Relaxed structures from a DFT study of the reaction H2O → OH* + H* (dissociative adsorption) on bare Cu(100)

They can include metastable forms and reference structures, such as a clean host or a free molecule. Learned potentials proposed many of the starting structures, and made any amorphous part.

A slab (Cu64H2O), relaxed in r2SCAN+rVV10 with the first 32 atoms held:
67
Lattice="10.07 0 0 0 10.07 0 0 0 20" pbc="T T F"
Cu 1.259 1.259 6
Cu 3.776 1.259 6
Cu 6.294 1.259 6
Cu 8.811 1.259 6
Cu 1.259 3.776 6
Cu 3.776 3.776 6
Cu 6.294 3.776 6
Cu 8.811 3.776 6
Cu 1.259 6.294 6
Cu 3.776 6.294 6
Cu 6.294 6.294 6
Cu 8.811 6.294 6
Cu 1.259 8.811 6
Cu 3.776 8.811 6
Cu 6.294 8.811 6
Cu 8.811 8.811 6
Cu 0 0 7.78
Cu 2.518 0 7.78
Cu 5.035 0 7.78
Cu 7.552 0 7.78
Cu 0 2.518 7.78
Cu 2.518 2.518 7.78
Cu 5.035 2.518 7.78
Cu 7.552 2.518 7.78
Cu 0 5.035 7.78
Cu 2.518 5.035 7.78
Cu 5.035 5.035 7.78
Cu 7.552 5.035 7.78
Cu 0 7.552 7.78
Cu 2.518 7.552 7.78
Cu 5.035 7.552 7.78
Cu 7.552 7.552 7.78
Cu 1.26 1.256 9.573
Cu 3.787 1.271 9.595
Cu 6.282 1.269 9.59
Cu 8.812 1.254 9.569
Cu 1.26 3.778 9.573
Cu 3.787 3.764 9.596
Cu 6.283 3.766 9.591
Cu 8.812 3.781 9.569
Cu 1.256 6.295 9.578
Cu 3.773 6.293 9.57
Cu 6.298 6.295 9.57
Cu 8.813 6.297 9.577
Cu 1.256 8.81 9.578
Cu 3.772 8.811 9.57
Cu 6.298 8.81 9.569
Cu 8.813 8.808 9.577
Cu 7.551 0.001 11.309
Cu 10.069 0.003 11.314
Cu 2.488 2.517 11.311
Cu 7.585 2.518 11.295
Cu 10.067 2.518 11.312
Cu 2.519 5.036 11.308
Cu 7.552 5.034 11.309
Cu 10.069 5.032 11.314
Cu 5.037 5.066 11.299
Cu 2.52 7.552 11.312
Cu 5.035 7.553 11.312
Cu 7.548 7.553 11.316
Cu 10.069 7.553 11.318
Cu 5.036 10.039 11.298
Cu 2.519 10.069 11.308
Cu 5.023 2.519 11.414
O 5.267 2.505 13.574
H 5.798 1.717 13.755
H 5.85 3.253 13.764

A slab (Cu64H2O), relaxed in r2SCAN+rVV10 with the first 32 atoms held:
67
Lattice="10.07 0 0 0 10.07 0 0 0 20" pbc="T T F"
Cu 1.259 1.259 6
Cu 3.776 1.259 6
Cu 6.294 1.259 6
Cu 8.811 1.259 6
Cu 1.259 3.776 6
Cu 3.776 3.776 6
Cu 6.294 3.776 6
Cu 8.811 3.776 6
Cu 1.259 6.294 6
Cu 3.776 6.294 6
Cu 6.294 6.294 6
Cu 8.811 6.294 6
Cu 1.259 8.811 6
Cu 3.776 8.811 6
Cu 6.294 8.811 6
Cu 8.811 8.811 6
Cu 0 0 7.78
Cu 2.518 0 7.78
Cu 5.035 0 7.78
Cu 7.552 0 7.78
Cu 0 2.518 7.78
Cu 2.518 2.518 7.78
Cu 5.035 2.518 7.78
Cu 7.552 2.518 7.78
Cu 0 5.035 7.78
Cu 2.518 5.035 7.78
Cu 5.035 5.035 7.78
Cu 7.552 5.035 7.78
Cu 0 7.552 7.78
Cu 2.518 7.552 7.78
Cu 5.035 7.552 7.78
Cu 7.552 7.552 7.78
Cu 1.258 1.269 9.592
Cu 3.77 1.264 9.585
Cu 6.294 1.256 9.572
Cu 8.819 1.265 9.585
Cu 1.259 3.766 9.593
Cu 3.769 3.771 9.585
Cu 6.295 3.778 9.572
Cu 8.819 3.77 9.586
Cu 1.259 6.295 9.567
Cu 3.782 6.296 9.57
Cu 6.294 6.294 9.58
Cu 8.806 6.297 9.57
Cu 1.259 8.81 9.567
Cu 3.782 8.808 9.57
Cu 6.293 8.811 9.58
Cu 8.806 8.808 9.57
Cu 5.033 0.003 11.314
Cu 7.555 0.003 11.313
Cu 5.05 2.517 11.315
Cu 7.537 2.518 11.316
Cu 5.034 5.032 11.314
Cu 7.555 5.032 11.313
Cu 2.522 5.059 11.298
Cu 10.067 5.061 11.297
Cu 0.001 7.553 11.313
Cu 2.514 7.552 11.313
Cu 5.032 7.552 11.316
Cu 7.555 7.553 11.316
Cu 2.521 10.045 11.298
Cu 10.066 10.045 11.298
Cu 2.558 2.516 11.357
Cu 10.03 2.517 11.359
O 1.235 2.515 13.307
H 1.217 1.729 13.869
H 1.217 3.294 13.878

A slab (Cu64H2O), relaxed in r2SCAN+rVV10 with the first 32 atoms held:
67
Lattice="10.07 0 0 0 10.07 0 0 0 20" pbc="T T F"
Cu 1.259 1.259 6
Cu 3.776 1.259 6
Cu 6.294 1.259 6
Cu 8.811 1.259 6
Cu 1.259 3.776 6
Cu 3.776 3.776 6
Cu 6.294 3.776 6
Cu 8.811 3.776 6
Cu 1.259 6.294 6
Cu 3.776 6.294 6
Cu 6.294 6.294 6
Cu 8.811 6.294 6
Cu 1.259 8.811 6
Cu 3.776 8.811 6
Cu 6.294 8.811 6
Cu 8.811 8.811 6
Cu 0 0 7.78
Cu 2.518 0 7.78
Cu 5.035 0 7.78
Cu 7.552 0 7.78
Cu 0 2.518 7.78
Cu 2.518 2.518 7.78
Cu 5.035 2.518 7.78
Cu 7.552 2.518 7.78
Cu 0 5.035 7.78
Cu 2.518 5.035 7.78
Cu 5.035 5.035 7.78
Cu 7.552 5.035 7.78
Cu 0 7.552 7.78
Cu 2.518 7.552 7.78
Cu 5.035 7.552 7.78
Cu 7.552 7.552 7.78
Cu 1.256 1.257 9.578
Cu 3.772 1.259 9.57
Cu 6.298 1.259 9.57
Cu 8.814 1.257 9.577
Cu 1.258 3.772 9.57
Cu 3.787 3.788 9.591
Cu 6.283 3.788 9.591
Cu 8.812 3.772 9.57
Cu 1.259 6.298 9.57
Cu 3.789 6.283 9.596
Cu 6.281 6.283 9.596
Cu 8.811 6.297 9.57
Cu 1.257 8.814 9.578
Cu 3.774 8.811 9.574
Cu 6.296 8.81 9.574
Cu 8.812 8.814 9.578
Cu 0 0 11.318
Cu 2.521 0.002 11.315
Cu 5.035 0.003 11.314
Cu 7.55 0.002 11.315
Cu 0 2.521 11.317
Cu 2.519 2.52 11.31
Cu 5.035 2.486 11.297
Cu 7.552 2.519 11.31
Cu 0 5.035 11.313
Cu 2.486 5.034 11.3
Cu 7.583 5.034 11.3
Cu 0 7.55 11.313
Cu 2.517 7.552 11.309
Cu 5.035 7.583 11.312
Cu 7.554 7.552 11.309
Cu 5.035 5.044 11.415
O 5.031 4.808 13.576
H 4.283 4.226 13.767
H 5.818 4.284 13.777

A slab (Cu64H2O), relaxed in r2SCAN+rVV10 with the first 32 atoms held:
67
Lattice="10.07 0 0 0 10.07 0 0 0 20" pbc="T T F"
Cu 1.259 1.259 6
Cu 3.776 1.259 6
Cu 6.294 1.259 6
Cu 8.811 1.259 6
Cu 1.259 3.776 6
Cu 3.776 3.776 6
Cu 6.294 3.776 6
Cu 8.811 3.776 6
Cu 1.259 6.294 6
Cu 3.776 6.294 6
Cu 6.294 6.294 6
Cu 8.811 6.294 6
Cu 1.259 8.811 6
Cu 3.776 8.811 6
Cu 6.294 8.811 6
Cu 8.811 8.811 6
Cu 0 0 7.78
Cu 2.518 0 7.78
Cu 5.035 0 7.78
Cu 7.552 0 7.78
Cu 0 2.518 7.78
Cu 2.518 2.518 7.78
Cu 5.035 2.518 7.78
Cu 7.552 2.518 7.78
Cu 0 5.035 7.78
Cu 2.518 5.035 7.78
Cu 5.035 5.035 7.78
Cu 7.552 5.035 7.78
Cu 0 7.552 7.78
Cu 2.518 7.552 7.78
Cu 5.035 7.552 7.78
Cu 7.552 7.552 7.78
Cu 3.777 1.254 9.547
Cu 3.777 6.289 9.525
Cu 1.269 1.275 9.58
Cu 6.284 1.274 9.581
Cu 8.811 1.258 9.579
Cu 1.287 3.779 9.605
Cu 3.776 3.795 9.567
Cu 6.267 3.778 9.605
Cu 8.812 3.77 9.56
Cu 1.273 6.289 9.582
Cu 6.279 6.288 9.582
Cu 8.812 6.294 9.561
Cu 1.271 8.8 9.588
Cu 3.775 8.797 9.583
Cu 6.28 8.799 9.588
Cu 8.811 8.817 9.566
Cu 0.004 0.002 11.307
Cu 2.514 0 11.299
Cu 5.037 0 11.301
Cu 7.55 0.001 11.304
Cu 0.007 2.52 11.306
Cu 7.548 2.521 11.307
Cu 7.573 5.032 11.299
Cu 10.054 5.032 11.298
Cu 7.566 7.55 11.3
Cu 10.053 7.55 11.298
Cu 2.539 2.5 11.378
Cu 5.012 2.502 11.379
Cu 2.478 5.018 11.365
Cu 5.078 5.02 11.365
Cu 2.482 7.583 11.356
Cu 5.066 7.582 11.359
H 3.777 2.642 12.447
O 3.775 6.287 12.473
H 3.783 6.278 13.44

A slab (Cu64H2O), relaxed in r2SCAN+rVV10 with the first 32 atoms held:
67
Lattice="10.07 0 0 0 10.07 0 0 0 20" pbc="T T F"
Cu 1.259 1.259 6
Cu 3.776 1.259 6
Cu 6.294 1.259 6
Cu 8.811 1.259 6
Cu 1.259 3.776 6
Cu 3.776 3.776 6
Cu 6.294 3.776 6
Cu 8.811 3.776 6
Cu 1.259 6.294 6
Cu 3.776 6.294 6
Cu 6.294 6.294 6
Cu 8.811 6.294 6
Cu 1.259 8.811 6
Cu 3.776 8.811 6
Cu 6.294 8.811 6
Cu 8.811 8.811 6
Cu 0 0 7.78
Cu 2.518 0 7.78
Cu 5.035 0 7.78
Cu 7.552 0 7.78
Cu 0 2.518 7.78
Cu 2.518 2.518 7.78
Cu 5.035 2.518 7.78
Cu 7.552 2.518 7.78
Cu 0 5.035 7.78
Cu 2.518 5.035 7.78
Cu 5.035 5.035 7.78
Cu 7.552 5.035 7.78
Cu 0 7.552 7.78
Cu 2.518 7.552 7.78
Cu 5.035 7.552 7.78
Cu 7.552 7.552 7.78
Cu 1.271 1.27 9.539
Cu 3.767 3.768 9.537
Cu 3.775 1.275 9.583
Cu 6.278 1.273 9.591
Cu 8.812 1.252 9.564
Cu 1.274 3.775 9.583
Cu 6.278 3.776 9.585
Cu 8.826 3.762 9.579
Cu 1.273 6.278 9.592
Cu 3.776 6.279 9.585
Cu 6.28 6.28 9.597
Cu 8.811 6.299 9.562
Cu 1.252 8.812 9.564
Cu 3.762 8.828 9.579
Cu 6.3 8.811 9.563
Cu 8.824 8.824 9.601
Cu 2.498 0 11.346
Cu 7.547 0.008 11.31
Cu 0 2.497 11.345
Cu 7.574 2.516 11.303
Cu 7.571 5.031 11.301
Cu 10.055 5.027 11.304
Cu 0.009 7.547 11.31
Cu 2.517 7.574 11.303
Cu 5.032 7.572 11.302
Cu 7.552 7.55 11.308
Cu 5.028 10.057 11.303
Cu 0.012 0.012 11.353
Cu 2.475 2.476 11.388
Cu 5.067 2.482 11.366
Cu 2.481 5.067 11.365
Cu 5.065 5.067 11.364
H 1.254 1.247 12.011
O 3.782 3.78 12.484
H 3.785 3.783 13.451

A slab (Cu64H2O), relaxed in r2SCAN+rVV10 with the first 32 atoms held:
67
Lattice="10.07 0 0 0 10.07 0 0 0 20" pbc="T T F"
Cu 1.259 1.259 6
Cu 3.776 1.259 6
Cu 6.294 1.259 6
Cu 8.811 1.259 6
Cu 1.259 3.776 6
Cu 3.776 3.776 6
Cu 6.294 3.776 6
Cu 8.811 3.776 6
Cu 1.259 6.294 6
Cu 3.776 6.294 6
Cu 6.294 6.294 6
Cu 8.811 6.294 6
Cu 1.259 8.811 6
Cu 3.776 8.811 6
Cu 6.294 8.811 6
Cu 8.811 8.811 6
Cu 0 0 7.78
Cu 2.518 0 7.78
Cu 5.035 0 7.78
Cu 7.552 0 7.78
Cu 0 2.518 7.78
Cu 2.518 2.518 7.78
Cu 5.035 2.518 7.78
Cu 7.552 2.518 7.78
Cu 0 5.035 7.78
Cu 2.518 5.035 7.78
Cu 5.035 5.035 7.78
Cu 7.552 5.035 7.78
Cu 0 7.552 7.78
Cu 2.518 7.552 7.78
Cu 5.035 7.552 7.78
Cu 7.552 7.552 7.78
Cu 3.776 1.28 9.542
Cu 3.776 3.775 9.532
Cu 1.272 1.269 9.589
Cu 6.281 1.27 9.589
Cu 8.811 1.254 9.564
Cu 1.284 3.765 9.598
Cu 6.268 3.766 9.598
Cu 8.811 3.776 9.558
Cu 1.272 6.277 9.589
Cu 3.776 6.276 9.584
Cu 6.281 6.278 9.589
Cu 8.811 6.301 9.568
Cu 1.268 8.826 9.583
Cu 3.777 8.809 9.552
Cu 6.285 8.826 9.583
Cu 8.811 8.81 9.58
Cu 0.004 0.004 11.308
Cu 7.548 0.004 11.309
Cu 7.566 2.515 11.303
Cu 10.055 2.515 11.303
Cu 7.57 5.032 11.3
Cu 10.052 5.032 11.3
Cu 0.006 7.551 11.308
Cu 2.521 7.572 11.296
Cu 5.033 7.573 11.296
Cu 7.548 7.551 11.308
Cu 2.533 10.066 11.349
Cu 5.02 10.067 11.349
Cu 2.497 2.476 11.391
Cu 5.055 2.477 11.392
Cu 2.476 5.071 11.37
Cu 5.076 5.072 11.37
H 3.775 0.977 12.045
O 3.78 3.895 12.495
H 3.781 3.923 13.461

A slab (Cu64H2O), relaxed in r2SCAN+rVV10 with the first 32 atoms held:
67
Lattice="10.07 0 0 0 10.07 0 0 0 20" pbc="T T F"
Cu 1.259 1.259 6
Cu 3.776 1.259 6
Cu 6.294 1.259 6
Cu 8.811 1.259 6
Cu 1.259 3.776 6
Cu 3.776 3.776 6
Cu 6.294 3.776 6
Cu 8.811 3.776 6
Cu 1.259 6.294 6
Cu 3.776 6.294 6
Cu 6.294 6.294 6
Cu 8.811 6.294 6
Cu 1.259 8.811 6
Cu 3.776 8.811 6
Cu 6.294 8.811 6
Cu 8.811 8.811 6
Cu 0 0 7.78
Cu 2.518 0 7.78
Cu 5.035 0 7.78
Cu 7.552 0 7.78
Cu 0 2.518 7.78
Cu 2.518 2.518 7.78
Cu 5.035 2.518 7.78
Cu 7.552 2.518 7.78
Cu 0 5.035 7.78
Cu 2.518 5.035 7.78
Cu 5.035 5.035 7.78
Cu 7.552 5.035 7.78
Cu 0 7.552 7.78
Cu 2.518 7.552 7.78
Cu 5.035 7.552 7.78
Cu 7.552 7.552 7.78
Cu 1.258 1.259 9.51
Cu 6.294 1.259 9.522
Cu 3.791 1.258 9.579
Cu 8.797 1.258 9.58
Cu 3.777 3.748 9.608
Cu 8.812 3.748 9.607
Cu 1.26 3.782 9.562
Cu 6.295 3.763 9.58
Cu 1.259 6.294 9.582
Cu 3.771 6.293 9.561
Cu 6.294 6.293 9.564
Cu 8.817 6.293 9.561
Cu 1.258 8.806 9.561
Cu 3.775 8.838 9.607
Cu 6.293 8.825 9.58
Cu 8.809 8.838 9.608
Cu 0.028 0.013 11.339
Cu 2.487 0.017 11.34
Cu 0.031 2.501 11.338
Cu 2.49 2.501 11.34
Cu 0.002 5.029 11.305
Cu 2.519 5.028 11.306
Cu 5.036 5.05 11.3
Cu 7.554 5.049 11.299
Cu 5.034 7.537 11.299
Cu 7.55 7.537 11.299
Cu 2.516 7.559 11.306
Cu 10.068 7.558 11.306
Cu 5 2.549 11.359
Cu 7.59 2.55 11.359
Cu 4.997 10.038 11.359
Cu 7.587 10.037 11.361
H 1.271 1.259 11.983
O 6.301 1.254 12.463
H 6.305 1.252 13.429
